- Cr1 Mo3 W4 (#123): r²SCAN C<sub>abs</sub>/V of a small sphere in water (400–700 nm) 9.8 μm²/μm³, C<sub>abs</sub>/V of a small sphere in water (700–1350 nm) 4.2 μm²/μm³
- HfIr4Sn6 (I-42m): r²SCAN C<sub>abs</sub>/V of a small sphere in water (400–700 nm) 9.3 μm²/μm³, C<sub>abs</sub>/V of a small sphere in water (700–1350 nm) 6.4 μm²/μm³
- Pd1 Sc1 Zn1 (#189): r²SCAN C<sub>abs</sub>/V of a small sphere in water (400–700 nm) 21 μm²/μm³, C<sub>abs</sub>/V of a small sphere in water (700–1350 nm) 5.6 μm²/μm³
- Al1 Si3 Y3 (#63): r²SCAN C<sub>abs</sub>/V of a small sphere in water (400–700 nm) 13 μm²/μm³, C<sub>abs</sub>/V of a small sphere in water (700–1350 nm) 5.0 μm²/μm³
- La6 P2 Se3 Si1 (#12): r²SCAN+rVV10 C<sub>abs</sub>/V of a small sphere in water (400–700 nm) 11 μm²/μm³, C<sub>abs</sub>/V of a small sphere in water (700–1350 nm) 14 μm²/μm³
- Hf4 Mg1 Rh5 (#123): r²SCAN C<sub>abs</sub>/V of a small sphere in water (400–700 nm) 19 μm²/μm³, C<sub>abs</sub>/V of a small sphere in water (700–1350 nm) 6.4 μm²/μm³
- WNi6Al (P4/mmm): r²SCAN C<sub>abs</sub>/V of a small sphere in water (400–700 nm) 10 μm²/μm³, C<sub>abs</sub>/V of a small sphere in water (700–1350 nm) 2.4 μm²/μm³
- Rh1 Sb1 Te4 (#10): r²SCAN+rVV10 C<sub>abs</sub>/V of a small sphere in water (400–700 nm) 12 μm²/μm³, C<sub>abs</sub>/V of a small sphere in water (700–1350 nm) 3.7 μm²/μm³
- Ge1 Mg1 Ni2 (#194): r²SCAN C<sub>abs</sub>/V of a small sphere in water (400–700 nm) 23 μm²/μm³, C<sub>abs</sub>/V of a small sphere in water (700–1350 nm) 7.2 μm²/μm³
- Au1 Ba6 Zn5 (#65): r²SCAN C<sub>abs</sub>/V of a small sphere in water (400–700 nm) 40 μm²/μm³, C<sub>abs</sub>/V of a small sphere in water (700–1350 nm) 8.5 μm²/μm³
- SrNiPtAl5 (Imm2): r²SCAN C<sub>abs</sub>/V of a small sphere in water (400–700 nm) 17 μm²/μm³, C<sub>abs</sub>/V of a small sphere in water (700–1350 nm) 5.3 μm²/μm³
- Ir5 Pt1 (#65): r²SCAN C<sub>abs</sub>/V of a small sphere in water (400–700 nm) 7.2 μm²/μm³, C<sub>abs</sub>/V of a small sphere in water (700–1350 nm) 1.8 μm²/μm³
- Y6InGa2 (Immm): r²SCAN C<sub>abs</sub>/V of a small sphere in water (400–700 nm) 21 μm²/μm³, C<sub>abs</sub>/V of a small sphere in water (700–1350 nm) 5.1 μm²/μm³
- C36 ThMg<sub>2</sub>: r²SCAN C<sub>abs</sub>/V of a small sphere in water (400–700 nm) 15 μm²/μm³, C<sub>abs</sub>/V of a small sphere in water (700–1350 nm) 3.2 μm²/μm³
- Nb1 P1 Ti1 (#62): r²SCAN C<sub>abs</sub>/V of a small sphere in water (400–700 nm) 13 μm²/μm³, C<sub>abs</sub>/V of a small sphere in water (700–1350 nm) 4.2 μm²/μm³
- Y2CoIrAl (Imm2): r²SCAN C<sub>abs</sub>/V of a small sphere in water (400–700 nm) 17 μm²/μm³, C<sub>abs</sub>/V of a small sphere in water (700–1350 nm) 5.8 μm²/μm³
- Al2 O1 Ti3 (#213): r²SCAN C<sub>abs</sub>/V of a small sphere in water (400–700 nm) 15 μm²/μm³, C<sub>abs</sub>/V of a small sphere in water (700–1350 nm) 5.3 μm²/μm³
- Ge1 Mg2 Ni3 (#166): r²SCAN C<sub>abs</sub>/V of a small sphere in water (400–700 nm) 20 μm²/μm³, C<sub>abs</sub>/V of a small sphere in water (700–1350 nm) 4.2 μm²/μm³
- CaZn5 (P6/mmm): r²SCAN C<sub>abs</sub>/V of a small sphere in water (400–700 nm) 13 μm²/μm³, C<sub>abs</sub>/V of a small sphere in water (700–1350 nm) 6.1 μm²/μm³
- ordered W<sub>0.5</sub>Mo<sub>0.5</sub>Rh<sub>2</sub> (#12): r²SCAN C<sub>abs</sub>/V of a small sphere in water (400–700 nm) 6.6 μm²/μm³, C<sub>abs</sub>/V of a small sphere in water (700–1350 nm) 2.6 μm²/μm³
- MgCuGa (P-62m): r²SCAN C<sub>abs</sub>/V of a small sphere in water (400–700 nm) 9.3 μm²/μm³, C<sub>abs</sub>/V of a small sphere in water (700–1350 nm) 3.6 μm²/μm³
- Fe1 La1 (#166): r²SCAN+rVV10 C<sub>abs</sub>/V of a small sphere in water (400–700 nm) 15 μm²/μm³, C<sub>abs</sub>/V of a small sphere in water (700–1350 nm) 4.8 μm²/μm³
- CeMg2Si2 (P4/mmm): r²SCAN C<sub>abs</sub>/V of a small sphere in water (400–700 nm) 13 μm²/μm³, C<sub>abs</sub>/V of a small sphere in water (700–1350 nm) 5.3 μm²/μm³
- LaPdAg (Pmma): r²SCAN C<sub>abs</sub>/V of a small sphere in water (400–700 nm) 21 μm²/μm³, C<sub>abs</sub>/V of a small sphere in water (700–1350 nm) 7.1 μm²/μm³
- As2 La1 Pd2 Y1 (#164): r²SCAN C<sub>abs</sub>/V of a small sphere in water (400–700 nm) 13 μm²/μm³, C<sub>abs</sub>/V of a small sphere in water (700–1350 nm) 2.2 μm²/μm³
- Au1 Ir2 Sc4 (#166): r²SCAN C<sub>abs</sub>/V of a small sphere in water (400–700 nm) 17 μm²/μm³, C<sub>abs</sub>/V of a small sphere in water (700–1350 nm) 5.8 μm²/μm³
- ScZrCu3 (C2/m): r²SCAN C<sub>abs</sub>/V of a small sphere in water (400–700 nm) 17 μm²/μm³, C<sub>abs</sub>/V of a small sphere in water (700–1350 nm) 4.7 μm²/μm³
- Ca1 Ga1 Pt1 Sn1 (#36): r²SCAN C<sub>abs</sub>/V of a small sphere in water (400–700 nm) 17 μm²/μm³, C<sub>abs</sub>/V of a small sphere in water (700–1350 nm) 6.8 μm²/μm³
- Al1 Au8 Hf2 (#71): r²SCAN C<sub>abs</sub>/V of a small sphere in water (400–700 nm) 16 μm²/μm³, C<sub>abs</sub>/V of a small sphere in water (700–1350 nm) 4.8 μm²/μm³
- Ag1 Pd1 Sc4 Zn2 (#166): r²SCAN C<sub>abs</sub>/V of a small sphere in water (400–700 nm) 23 μm²/μm³, C<sub>abs</sub>/V of a small sphere in water (700–1350 nm) 11 μm²/μm³
- Ag1 Au3 Ga2 (#15): r²SCAN C<sub>abs</sub>/V of a small sphere in water (400–700 nm) 14 μm²/μm³, C<sub>abs</sub>/V of a small sphere in water (700–1350 nm) 2.9 μm²/μm³
- La3 Ni4 Sn2 (#12): r²SCAN C<sub>abs</sub>/V of a small sphere in water (400–700 nm) 17 μm²/μm³, C<sub>abs</sub>/V of a small sphere in water (700–1350 nm) 5.5 μm²/μm³